First-principles data

When GeSiCSn (space group Cm) is calculated with DFT (PBE), the lattice constant a is 13.52 angstrom, the unit-cell parameter b is 3.803 angstrom, the length of lattice vector c is 6.515 angstrom, the crystal density is 5.119 g/cm^3, the average nearest-neighbor distance ⟨d_NN⟩ is 2.124 angstrom and the lattice parameter β (conventional cell) is 116.3 deg.